DFT results

| compound | space group | theory | result |
|---|---|---|---|
| HgSnSe | Cmme | r2SCAN+rVV10 | partial DOS of Hg 5d states at EF per eV and Hg atom 0.005; partial DOS of Sn 5s states at EF per eV and Sn atom 0.015; partial DOS of Sn 5p states at EF per eV and Sn atom 0.082; partial DOS of Se 4p states at EF per eV and Se atom 0.045 |
| L12 ScPd3 | Pm-3m | DFT-r2SCAN | CIE L* 81; CIELAB red-green coordinate a* -2; CIELAB b* -10; CIELAB chroma C* 10 |